DFT results

PBE run on AuLiN2Pb [P-4m2] finished: formation energy = 0.8 eV/atom
LAK run on Al5N6Y [R32] (remark: doubtful: it includes the strain energy of another functional's geometry) finished: formation energy = -1.4 eV/atom
r2SCAN run on MgCd2Sn3O6 [P3m1] (remark: doubtful: it includes the strain energy of another functional's geometry) finished: formation energy = -1.3 eV/atom
SCAN run on Ge7Pb3 [R3m] (remark: doubtful: it includes the strain energy of another functional's geometry) finished: formation energy = 0.2 eV/atom
PBEsol+D3 run on GaIn5SSe5 [P3m1] finished: formation energy = -0.5 eV/atom
MACE-MPA-0 (machine-learned potential) run on ReTa2W3 [Cmm2] finished: formation energy = 0.0 eV/atom
MACE-MPA-0+D3(BJ) (machine-learned potential) run on BaHf2O6Pb [Cm] finished: formation energy = -3.2 eV/atom
PBE run on Se4TaW [P-6m2] (remark: doubtful: it includes the strain energy of another functional's geometry) finished: formation energy = -0.7 eV/atom